DFT results

Formula  Case  Functional  Remark  Result
bare Rh(111) surface  ordered monolayer of the thiol C12H23F3S (R-SH → RS* + ½ H2, R = 12,12,12-trifluorododecyl), areal density 4.6 nm⁻², 2-molecule supercell  optB88-vdW on rev-vdW-DF2 geometries  not checked against measurements  ΔE_rxn per molecule (vs uncoated surface + gas, negative if favourable) -3.30 eV
uncoated GaN(10-10) substrate  ordered monolayer of the thiol C11H22S (R-SH → RS* + H*, R = undec-10-enyl, H* on a surface anion), areal density 3.04 nm⁻², 1-molecule supercell  r²SCAN+rVV10 on rev-vdW-DF2 geometries  not checked against measurements  ΔE_rxn per molecule (vs uncoated surface + gas, negative if favourable) -3.80 eV
bare rutile SnO2(110)  ordered monolayer of the amine C10H6F17N (R-NH2 → RNH2*, R = 1H,1H,2H,2H-perfluorodecyl), 3.11 molecules per nm², 2 per cell  rev-vdW-DF2  not checked against measurements; sensitive to the slab's thickness  ΔE_rxn per molecule (vs uncoated surface + gas, negative if favourable) -2.38 eV; reaction energy per unit area relative to the uncoated surface and gas-phase molecules (negative = favorable) -7.4 eV/nm²
adsorbate-free wurtzite-structure ZnO(10-10)  ordered monolayer of the phosphonic acid C11H25O4P (R-PO(OH)2 → RPO3H* + H*, R = 11-hydroxyundecyl, H* on a surface anion), areal density 2.39 nm⁻², 2-molecule supercell  r²SCAN+rVV10 on rev-vdW-DF2 geometries  not checked against measurements; protons moved, so the layer isn't quite the equation's product  ΔE_rxn per molecule (vs uncoated surface + gas, negative if favourable) -4.33 eV
uncoated NiAl(110) substrate  ordered monolayer of the phosphonic acid C6H2F5O3P (R-PO(OH)2 → RPO3H* + ½ H2, R = pentafluorophenyl), areal density 4.33 nm⁻², 2-molecule supercell  BEEF-vdW on rev-vdW-DF2 geometries  not checked against measurements  ΔE_rxn per molecule (vs uncoated surface + gas, negative if favourable) -1.94 eV; φ (uncoated substrate) 4.89 eV
(001) face of bare monoclinic ZrO₂  ordered monolayer of the carboxylic acid C19H38O2 (R-COOH → RCOO* + H*, R = octadecyl, H* on a surface anion), areal density 3.73 nm⁻², 1-molecule supercell  optB88-vdW on rev-vdW-DF2 geometries  not checked against measurements; the surface may rebuild to a lower form; includes a rearrangement of the surface  ΔE_rxn per molecule (vs uncoated surface + gas, negative if favourable) -4.43 eV
bare Al(111) surface  ordered monolayer of the thiol C11H22S (R-SH → RS* + ½ H2, R = undec-10-enyl), areal density 4.15 nm⁻², 2-molecule supercell  optB88-vdW on rev-vdW-DF2 geometries  not checked against measurements; a thicker slab binds a little more weakly  ΔE_rxn per molecule (vs uncoated surface + gas, negative if favourable) -2.42 eV
bare Pt(111) surface  ordered monolayer of the alcohol C4H10O (R-OH → RO* + ½ H2, R = butyl), areal density 5 nm⁻², 1-molecule supercell  rev-vdW-DF2  not checked against measurements  ΔE_rxn per molecule (vs uncoated surface + gas, negative if favourable) 0.09 eV; reaction energy per unit area relative to the uncoated surface and gas-phase molecules (negative = favorable) 0.4 eV/nm²; φ (uncoated substrate) 5.99 eV
bare tetragonal SrTiO3(001), SrO-ended  ordered monolayer of the carboxylic acid C19H38O2 (R-COOH → RCOO* + H*, R = octadecyl, H* on a surface anion), areal density 3.3 nm⁻², 1-molecule supercell  r²SCAN+rVV10 on rev-vdW-DF2 geometries  not checked against measurements  ΔE_rxn per molecule (vs uncoated surface + gas, negative if favourable) -3.91 eV
bare Ru(0001) surface  ordered monolayer of the carboxylic acid C19H38O2 (R-COOH → RCOO* + ½ H2, R = octadecyl), areal density 5.29 nm⁻², 1-molecule supercell  BEEF-vdW on rev-vdW-DF2 geometries  not checked against measurements  ΔE_rxn per molecule (vs uncoated surface + gas, negative if favourable) -2.25 eV; φ (uncoated substrate) 5.23 eV
uncoated RuAl(110) substrate  ordered monolayer of the phosphonic acid C4H11O3P (R-PO(OH)2 → RPO3* + H2, R = butyl), areal density 3.99 nm⁻², 1-molecule supercell  r²SCAN+rVV10 on rev-vdW-DF2 geometries  not checked against measurements; r2SCAN+rVV10's magnetism here may be an artefact  ΔE_rxn per molecule (vs uncoated surface + gas, negative if favourable) -2.10 eV; φ (uncoated substrate) 4.81 eV
bare Cu(110) surface  ordered monolayer of the amine C6H7N (R-NH2 → RNH2*, R = phenyl), areal density 3.72 nm⁻², 1-molecule supercell  BEEF-vdW on rev-vdW-DF2 geometries  not checked against measurements; a thicker slab binds a little more weakly  ΔE_rxn per molecule (vs uncoated surface + gas, negative if favourable) -0.65 eV
bare Ta(110) surface  ordered monolayer of the sulfonic acid C8H18O3S (R-SO3H → RSO3* + ½ H2, R = octyl), areal density 3.72 nm⁻², 2-molecule supercell  optB88-vdW on rev-vdW-DF2 geometries  not checked against measurements  ΔE_rxn per molecule (vs uncoated surface + gas, negative if favourable) -3.44 eV
bare Nb(110) surface  ordered monolayer of the phosphonic acid C12H27O3P (R-PO(OH)2 → RPO3H* + ½ H2, R = dodecyl), areal density 5.21 nm⁻², 2-molecule supercell  optB88-vdW on rev-vdW-DF2 geometries  not checked against measurements  ΔE_rxn per molecule (vs uncoated surface + gas, negative if favourable) -4.50 eV
bare Ag(111)  ordered monolayer of the carboxylic acid C13H10O2 (R-COOH → RCOO* + ½ H2, R = biphenyl-4-yl), 4.63 molecules per nm², 2 per cell  optB88-vdW on rev-vdW-DF2 geometries  not checked against measurements  ΔE_rxn per molecule (vs uncoated surface + gas, negative if favourable) -1.40 eV